Computed values

gaseous FeI(CO)3⁻, triplet, anion of: tricarbonyliodoiron / r2SCAN-D4//ωB97X-D3(BJ) (remark: the singlet is spin-contaminated, so the true gap is probably about twice this; a ground state's spin is unsure) / singlet–triplet electronic energy gap (E_S − E_T): 0.45 eV
gaseous Cu(OH)(dmap)⁺, triplet, cation of: (1-dimethylamino-2-propoxo)(hydroxo)copper / PBE0-D3(BJ)//ωB97X-D3(BJ) (remark: the singlet is spin-contaminated, so the true gap is probably about twice this; a ground state's spin is unsure; the ion is at best metastable) / singlet–triplet electronic energy gap (E_S − E_T): 0.06 eV
gaseous RuMe3⁺, triplet, cation of: trimethylruthenium / B2GP-PLYP-D3(BJ)//ωB97X-D3(BJ) (remark: the singlet is spin-contaminated, so the true gap is probably about twice this) / singlet–triplet electronic energy gap (E_S − E_T): 0.38 eV
gaseous ZrBr⁻, triplet, anion of: zirconium monobromide / B2GP-PLYP-D3(BJ)//ωB97X-D3(BJ) (remark: the singlet is spin-contaminated, so the true gap is probably about twice this; spin-contaminated) / singlet–triplet electronic energy gap (E_S − E_T): 0.31 eV
gaseous PtO3, name: platinum trioxide / r2SCAN-D4//ωB97X-D3(BJ) (remark: the singlet is spin-contaminated, so the true gap is probably about twice this) / singlet–triplet electronic energy gap (E_S − E_T): 0.33 eV
gaseous RhOCl2⁺, triplet, cation of: dichlorooxorhodium / PBE0-D3(BJ)//ωB97X-D3(BJ) (remark: a ground state's spin is unsure) / singlet–triplet electronic energy gap (E_S − E_T): 0.09 eV
gaseous Ti(OtBu)⁻, triplet, anion of: (tert-butoxo)titanium / PBE0-D3(BJ)//ωB97X-D3(BJ) (remark: the singlet is spin-contaminated, so the true gap is probably about twice this) / singlet–triplet electronic energy gap (E_S − E_T): 0.38 eV
gaseous B(vinyl)2⁻, triplet, anion of: divinylboron / B2GP-PLYP-D3(BJ)//ωB97X-D3(BJ) (remark: the singlet is spin-contaminated, so the true gap is probably about twice this) / singlet–triplet electronic energy gap (E_S − E_T): 0.07 eV
gaseous Ir(CNMe)⁺, triplet, cation of: (methyl isocyanide)iridium / r2SCAN-D4//ωB97X-D3(BJ) (remark: the singlet is spin-contaminated, so the true gap is probably about twice this) / singlet–triplet electronic energy gap (E_S − E_T): 0.23 eV
gaseous Ni(OH)⁺, triplet, cation of: hydroxonickel / r2SCAN-D4//ωB97X-D3(BJ) (remark: the singlet is spin-contaminated, so the true gap is probably about twice this) / singlet–triplet electronic energy gap (E_S − E_T): 0.46 eV
gaseous Mn(CO)4⁻, triplet, anion of: tetracarbonylmanganese / ωB97M-V//ωB97X-D3(BJ) (remark: the singlet is spin-contaminated, so the true gap is probably about twice this) / singlet–triplet electronic energy gap (E_S − E_T): 0.18 eV
gaseous Ni(NH2)⁻, triplet, anion of: amidonickel / B2GP-PLYP-D3(BJ)//ωB97X-D3(BJ) (remark: the singlet is spin-contaminated, so the true gap is probably about twice this; a ground state's spin is unsure) / singlet–triplet electronic energy gap (E_S − E_T): -0.45 eV
gaseous WCl5(AsH3)⁻, triplet, anion of: (arsine)pentachlorotungsten / r2SCAN-D4//ωB97X-D3(BJ) (remark: the singlet is spin-contaminated, so the true gap is probably about twice this) / singlet–triplet electronic energy gap (E_S − E_T): 0.30 eV
gaseous TiCp(NMe2), name: (cyclopentadienyl)(dimethylamido)titanium / r2SCAN-D4//ωB97X-D3(BJ) (remark: the singlet is spin-contaminated, so the true gap is probably about twice this) / singlet–triplet electronic energy gap (E_S − E_T): 0.34 eV
gaseous Ta(O)H, name: hydridooxotantalum / r2SCAN-D4//ωB97X-D3(BJ) (remark: the singlet is spin-contaminated, so the true gap may differ much; a ground state's spin is unsure) / singlet–triplet electronic energy gap (E_S − E_T): 0.05 eV
gaseous IrF6⁻, triplet, anion of: iridium hexafluoride / ωB97M-V//ωB97X-D3(BJ) (remark: the singlet is spin-contaminated, so the true gap is probably about twice this) / singlet–triplet electronic energy gap (E_S − E_T): 0.30 eV
gaseous Ru(acac)(CO)⁻, triplet, anion of: (acetylacetonato)(carbonyl)ruthenium / PBE0-D3(BJ)//ωB97X-D3(BJ) (remark: the singlet is spin-contaminated, so the true gap may differ much; a ground state's spin is unsure) / singlet–triplet electronic energy gap (E_S − E_T): 0.09 eV
gaseous Fe(C2H4)(CO)3, name: tricarbonyl(ethylene)iron / r2SCAN-D4//ωB97X-D3(BJ) (remark: a ground state's spin is unsure) / singlet–triplet electronic energy gap (E_S − E_T): 0.08 eV
gaseous MoCl2(OEt)⁺, triplet, cation of: dichloro(ethoxo)molybdenum / r2SCAN-D4//ωB97X-D3(BJ) (remark: the singlet is spin-contaminated, so the true gap is probably about twice this) / singlet–triplet electronic energy gap (E_S − E_T): 0.21 eV
gaseous TaF2⁻, triplet, anion of: tantalum difluoride / B2GP-PLYP-D3(BJ)//ωB97X-D3(BJ) (remark: the singlet is spin-contaminated, so the true gap is probably about twice this; a ground state's spin is unsure) / singlet–triplet electronic energy gap (E_S − E_T): 0.21 eV
gaseous VO(OH)2⁻, triplet, anion of: dihydroxooxovanadium / PBE0-D3(BJ)//ωB97X-D3(BJ) (remark: the singlet is spin-contaminated, so the true gap may differ much) / singlet–triplet electronic energy gap (E_S − E_T): 0.24 eV
gaseous WCpH2⁺, triplet, cation of: (cyclopentadienyl)dihydridotungsten / B2GP-PLYP-D3(BJ)//ωB97X-D3(BJ) (remark: the singlet is spin-contaminated, so the true gap is probably about twice this) / singlet–triplet electronic energy gap (E_S − E_T): 0.28 eV
gaseous PS⁻, triplet, anion of: phosphorus monosulfide / ωB97M-V//ωB97X-D3(BJ) (remark: the singlet is spin-contaminated, so the true gap is probably about twice this) / singlet–triplet electronic energy gap (E_S − E_T): 0.25 eV
gaseous GeEt⁻, triplet, anion of: ethylgermanium / B2GP-PLYP-D3(BJ)//ωB97X-D3(BJ) (remark: the singlet is spin-contaminated, so the true gap is probably about twice this) / singlet–triplet electronic energy gap (E_S − E_T): 0.22 eV
gaseous Ti(OMe)⁻, triplet, anion of: methoxotitanium / PBE0-D3(BJ)//ωB97X-D3(BJ) (remark: the singlet is spin-contaminated, so the true gap is probably about twice this) / singlet–triplet electronic energy gap (E_S − E_T): 0.38 eV
gaseous ReF4⁻, triplet, anion of: rhenium tetrafluoride / ωB97M-V//ωB97X-D3(BJ) (remark: the singlet is spin-contaminated, so the true gap may differ much; a ground state's spin is unsure) / singlet–triplet electronic energy gap (E_S − E_T): 0.37 eV
gaseous NiCl⁻, triplet, anion of: nickel monochloride / r2SCAN-D4//ωB97X-D3(BJ) (remark: the singlet is spin-contaminated, so the true gap is probably about twice this; a ground state's spin is unsure) / singlet–triplet electronic energy gap (E_S − E_T): 0.28 eV
gaseous V(OH)4⁻, triplet, anion of: tetrahydroxovanadium / PBE0-D3(BJ)//ωB97X-D3(BJ) (remark: the singlet is spin-contaminated, so the true gap is probably about twice this) / singlet–triplet electronic energy gap (E_S − E_T): 0.52 eV
gaseous PtCl⁺, triplet, cation of: platinum monochloride / r2SCAN-D4//ωB97X-D3(BJ) (remark: the singlet is spin-contaminated, so the true gap is probably about twice this) / singlet–triplet electronic energy gap (E_S − E_T): 0.10 eV
gaseous Ni(MeCp)⁺, triplet, cation of: (methylcyclopentadienyl)nickel / B2GP-PLYP-D3(BJ)//ωB97X-D3(BJ) (remark: the singlet is spin-contaminated, so the true gap is probably about twice this; a ground state's spin is unsure) / singlet–triplet electronic energy gap (E_S − E_T): -0.11 eV
gaseous TiCpBr, name: bromo(cyclopentadienyl)titanium / B2GP-PLYP-D3(BJ)//ωB97X-D3(BJ) (remark: the singlet is spin-contaminated, so the true gap is probably about twice this) / singlet–triplet electronic energy gap (E_S − E_T): 0.36 eV
gaseous VO(OH), name: hydroxooxovanadium / PBE0-D3(BJ)//ωB97X-D3(BJ) (remark: the singlet is spin-contaminated, so the true gap is probably about twice this) / singlet–triplet electronic energy gap (E_S − E_T): 0.33 eV